{"compound": "tetragonal Rh2CuSi", "space_group": "P4/mmm, no. 123", "method": "DFT-PBEsol", "density of states within about 0.2 eV of the Fermi level [states/eV per atom]": 0.407, "mean Fermi velocity [10⁵ m/s]": 4.600, "shear modulus (Hill average) [GPa]": 88.68, "Young's modulus (Hill average) [GPa]": 235.5, "elastic constant C11 [GPa]": 359.7, "elastic constant C12 [GPa]": 183.4}